Computed values

Task: estimate the r2SCAN+rVV10 result for the band of the antisymmetric Hf-O stretch of O bonded to C and two Hf (mixed with the skeletal bend at Hf bonded to seven O; one mode per cell) at the reacting site after the step O-H* + Hf(OMe)4 → O-Hf(OMe)3* + MeOH on hydroxylated m-HfO2(-111) surface (OH coverage: 2.3 nm⁻² terminal, 2.3 nm⁻² bridging) (A_cell = 1.3 nm²) (remark: not checked against measurements; the product may have lower forms; less sure, as it couples to atoms that were held).
Answer: IR band intensity per simulation cell (electric field along the surface normal) 23 km/mol